Relaxed structures from a DFT study of the aqueous half-reaction [WO2Cl2(OH)(H2O)]⁻ + H⁺ + e⁻ ⇌ [WOCl2(OH)2(H2O)]⁻

They can include metastable forms and fragments. Learned potentials proposed many of the starting structures.

A dissolved species with 12 outer waters (2 Cl, 27 H, 16 O and 1 W atoms, charge -1, singlet), relaxed in B3LYP-D4 in a continuum of water:
46
pbc="F F F"
W -0.917 -1.146 -1.176
Cl 0.103 -3.108 0.45
Cl -2.987 -2.027 -0.274
O -0.932 -0.084 0.872
O -0.837 -2.267 -2.493
O 0.863 -0.518 -1.112
O -1.664 0.264 -1.867
H -0.089 -0.209 1.382
H -1.657 -0.255 1.54
H 1.764 -0.983 -1.081
O 3.425 0.68 0.941
H 2.764 0.203 1.488
H 2.876 1.299 0.411
O -0.763 2.714 0.563
H -0.92 1.754 0.698
H -0.696 3.083 1.457
O -5.36 -0.151 2.096
H -4.432 -0.32 2.377
H -5.828 0.06 2.917
O 1.606 2.082 -0.73
H 0.837 2.452 -0.237
H 1.306 1.169 -0.955
O 3.304 -1.346 -0.981
H 3.522 -0.68 -0.287
H 3.386 -2.227 -0.547
O 3.212 -3.874 0.136
H 2.251 -3.78 0.301
H 3.606 -3.951 1.019
O 1.964 3.392 -3.083
H 2.44 4.213 -2.884
H 1.85 2.939 -2.206
O -0.497 3.779 -4.201
H -1.034 4.271 -3.561
H 0.39 3.683 -3.769
O -2.702 -0.594 2.805
H -2.47 -1.55 2.945
H -2.435 -0.137 3.617
O -1.963 -3.197 2.921
H -1.344 -3.229 2.161
H -1.422 -3.434 3.69
O 1.343 -0.726 2.201
H 1.253 -1.643 1.87
H 1.25 -0.79 3.165
O -1.559 1.216 -4.537
H -1.619 0.855 -3.63
H -1.188 2.12 -4.413

A dissolved species with 12 outer waters (2 Cl, 27 H, 16 O and 1 W atoms, charge -1, singlet), relaxed in B3LYP-D4 in a continuum of water:
46
pbc="F F F"
W 0.317 -1.273 -0.924
Cl 1.678 -2.916 0.562
Cl -1.532 -2.027 0.537
O 0.742 0.035 0.858
O 0.012 -2.525 -2.092
O 2.045 -0.72 -1.485
O -0.607 0.09 -1.518
H 0.87 -0.335 1.769
H 0.089 0.786 0.982
H 2.709 -1.379 -1.868
O 1.868 -4.338 -3.106
H 1.132 -3.806 -2.73
H 1.93 -5.118 -2.532
O 3.729 -2.411 -2.571
H 4.376 -2.73 -1.923
H 3.146 -3.19 -2.764
O -1.03 1.954 1.371
H -1.249 1.69 2.298
H -1.811 1.734 0.812
O 0.685 2.595 -2.073
H 1.585 2.387 -1.73
H 0.188 1.765 -1.93
O -4.424 -0.875 -0.707
H -3.688 -1.443 -0.418
H -4.014 0.019 -0.711
O -1.282 1.045 3.944
H -0.567 0.369 3.855
H -2.085 0.54 4.138
O -2.963 4.078 -1.351
H -2.861 4.267 -2.295
H -2.064 4.232 -0.958
O 0.798 -0.709 3.468
H 0.588 -1.675 3.545
H 1.61 -0.572 3.98
O -2.877 1.422 -0.616
H -2.972 2.334 -0.981
H -2.11 1.023 -1.079
O -0.481 4.218 -0.188
H -0.008 3.694 -0.882
H -0.636 3.554 0.518
O 3.131 1.752 -1.044
H 3.147 1.92 -0.09
H 2.801 0.826 -1.13
O 0.244 -3.373 3.348
H 0.554 -3.389 2.417
H -0.712 -3.525 3.293

A dissolved species (2 Cl, 4 H, 4 O and 1 W atoms, charge -1, doublet), relaxed in B3LYP-D4 in a continuum of water:
11
pbc="F F F"
W 0.318 0.724 -0.262
Cl -0.506 -0.002 -2.452
Cl 2.523 -0.282 -0.674
O 0.76 2.336 -0.673
O 0.694 0.573 1.663
O -1.564 0.907 0.305
O -0.195 -1.622 0.113
H -0.078 0.773 2.218
H -2.213 0.819 -0.411
H -0.074 -2.209 -0.652
H 0.336 -2.016 0.825

A dissolved species (2 Cl, 4 H, 4 O and 1 W atoms, charge -1, doublet), relaxed in B3LYP-D4 in a continuum of water:
11
pbc="F F F"
W 0.283 0.165 0.753
Cl 0.663 2.366 -0.277
Cl 2.416 -0.694 -0.086
O -0.222 -0.344 -1.568
O 0.786 0.599 2.34
O -1.647 0.559 0.715
O -0.313 -1.702 0.969
H 0.376 -2.37 0.821
H -1.866 1.469 0.456
H 0.5 -0.207 -2.203
H -0.975 0.159 -1.921

A dissolved species (2 Cl, 2 H, 3 O and 1 W atoms, charge -1, doublet), relaxed in B3LYP-D4 in a continuum of water:
8
pbc="F F F"
W -0.257 -0.028 -0.383
Cl -1.486 -1.98 -1.08
Cl -2.29 0.766 0.661
O 1.284 -1.235 -0.285
O -0.084 0.931 -1.796
O 0.671 0.877 1.094
H 2.028 -0.859 0.215
H 0.134 1.528 1.574

A dissolved species with 12 outer waters (2 Cl, 28 H, 16 O and 1 W atoms, charge -1, doublet), relaxed in B3LYP-D4 in a continuum of water:
47
pbc="F F F"
W 1.14 1.274 1.229
Cl 0.836 3.365 -0.067
Cl 3.358 0.956 0.212
O 0.499 0.332 -0.843
O 1.723 2.039 2.656
O -0.819 1.232 1.559
O 1.103 -0.628 1.718
H 1.816 -1.224 1.382
H -1.366 1.971 1.202
H 0.527 0.918 -1.644
H -0.423 -0.033 -0.775
O -1.988 -0.532 -0.221
H -1.738 0.029 0.549
H -2.571 0.05 -0.76
O -1.822 -0.267 3.59
H -1.686 -1.138 3.167
H -1.504 0.356 2.889
O 3.251 0.535 -3.113
H 2.892 -0.346 -2.859
H 3.56 0.888 -2.259
O -0.936 -2.365 1.815
H -0.197 -1.695 1.782
H -1.501 -2.113 1.063
O 0.735 -4.472 1.259
H 0.434 -4.938 0.465
H 0.046 -3.782 1.429
O -1.702 1.466 -3.948
H -1.721 0.614 -4.409
H -0.763 1.588 -3.677
O 0.869 1.882 -3.03
H 1.053 2.719 -2.571
H 1.753 1.461 -3.19
O 2.062 -1.689 -1.893
H 1.443 -1.033 -1.491
H 1.5 -2.3 -2.393
O 2.749 -2.615 0.684
H 2.597 -2.373 -0.255
H 2.095 -3.331 0.86
O -3.262 1.397 -1.724
H -2.728 1.432 -2.561
H -4.191 1.428 -1.996
O 0.248 0.008 5.396
H -0.104 -0.227 6.267
H -0.514 -0.11 4.777
O -2.404 3.131 0.277
H -2.731 2.566 -0.463
H -1.617 3.574 -0.083

A dissolved species with 12 outer waters (2 Cl, 28 H, 16 O and 1 W atoms, charge -1, doublet), relaxed in B3LYP-D4 in a continuum of water:
47
pbc="F F F"
W 0.966 -0.414 1.664
Cl 1.062 1.977 2.482
Cl 2.847 0.011 0.11
O -0.11 0.573 -0.042
O 1.986 -0.916 2.972
O -0.846 -0.575 2.396
O 0.59 -2.107 0.752
H 1.141 -2.399 -0.013
H -1.278 0.239 2.743
H 0.329 1.226 -0.64
H -1.036 0.915 0.1
O 0.731 2.556 -1.705
H 0.412 3.226 -1.05
H 1.685 2.696 -1.797
O -2.196 1.806 3.03
H -2.417 1.832 2.07
H -1.362 2.3 3.097
O -4.223 -0.594 0.018
H -4.149 -0.991 -0.863
H -3.776 -1.239 0.634
O 1.798 -3.161 -1.513
H 1.739 -2.39 -2.125
H 1.144 -3.797 -1.84
O -2.589 1.517 0.314
H -3.235 0.774 0.152
H -2.839 2.233 -0.289
O -0.444 0.701 -3.411
H -1.211 0.342 -2.938
H -0.141 1.452 -2.855
O 4.145 0.421 4.16
H 4.022 1.339 3.876
H 3.39 -0.058 3.756
O 1.833 -0.755 -2.857
H 2.116 -0.359 -2.009
H 0.977 -0.308 -3.07
O -2.959 -2.171 1.796
H -2.516 -2.951 1.389
H -2.193 -1.59 2.039
O -1.245 -4.098 0.761
H -1.366 -4.313 -0.176
H -0.561 -3.378 0.77
O 3.677 -0.022 -4.794
H 4.357 -0.712 -4.782
H 3.032 -0.296 -4.1
O -0.215 4.059 0.36
H 0.11 3.436 1.042
H -1.18 3.963 0.386
